Computed values

TaFe5 (Cmmm) | r2SCAN meta-GGA | computed band gap with spin-orbit coupling 0.00 eV
ordered La2AsTe0.5S0.5 (Imma) | r²SCAN+rVV10 | computed band gap with spin-orbit coupling 0.00 eV
Li4PmTb3Te8 (R-3m) | HSE06 hybrid DFT (remark: 4f levels left out) | computed band gap with spin-orbit coupling 1.17 eV
YAuZn (Pnma) | r2SCAN meta-GGA | computed band gap with spin-orbit coupling 0.00 eV
Ta2NbGa (P4/mmm) | r2SCAN meta-GGA | computed band gap with spin-orbit coupling 0.00 eV
AuSn3As (C2/m) | r²SCAN+rVV10 | computed band gap with spin-orbit coupling 0.00 eV
BaCdSb2 (I4/mmm) | r²SCAN+rVV10 | computed band gap with spin-orbit coupling 0.00 eV
SrAg2ZnSn (Imm2) | r2SCAN meta-GGA | computed band gap with spin-orbit coupling 0.00 eV